First-principles data

gold manganese antimonide (Au$_5$Mn$_2$Sb) (I4/mmm, #139) by r²SCAN -> magnetic moment per atom 0.00 μ_B/atom